## monoclinic HfO2 [P21/c], Sn on Hf's site next to Ti on Hf's site, charge -1, spin 1/2, about C1 symmetry, nucleus: O with 1 Hf at 2.01 Å, 1 Sn at 2.02 Å and 1 Ti at 2.06 Å, 2.06 Å from the atom with the most spin
HSE06 results
¹⁷O isotropic hyperfine coupling constant: 2.91 MHz
axial component of the ¹⁷O hyperfine tensor, (A∥ − A_iso)/2: -0.63 MHz
quadrupolar coupling constant χ of oxygen-17: -3.05 MHz
EFG asymmetry (Vxx − Vyy)/Vzz: 0.50
net unpaired spin inside the atomic Voronoi polyhedron: 0.002 electrons
Np↑ − Np↓ in the atom's PAW sphere: -0.008 electrons

## alpha-alumina, defect pair of Mg replacing Al and Mg replacing Al, charge +1, spin 3/2, about C1 symmetry, nucleus: O with 4 Al at 1.87 to 2.03 Å, 3.84 Å from the atom with the most spin
DD-PBE0 on HSE06 geometries results
remark: the ground state is unsure
¹⁷O isotropic hyperfine coupling constant: -2.89 MHz
axial component of the ¹⁷O hyperfine tensor, (A∥ − A_iso)/2: -3.92 MHz
quadrupolar coupling constant χ of oxygen-17: 1.43 MHz
net unpaired spin inside the atomic Voronoi polyhedron: 0.064 electrons

## monoclinic zirconia, defect pair of Mg replacing Zr and N replacing O, charge 0, spin 1/2, on the O site with 3 Zr at a mean 2.09 Å, about C1 symmetry, nucleus: O with 3 Zr at 2.15 to 2.22 Å and 1 Mg at 2.28 Å, 2.68 Å from the atom with the most spin
DD-PBE0 on HSE06 geometries results
¹⁷O isotropic hyperfine coupling constant: -6.86 MHz
axial component of the ¹⁷O hyperfine tensor, (A∥ − A_iso)/2: -3.39 MHz
net unpaired spin inside the atomic Voronoi polyhedron: 0.019 electrons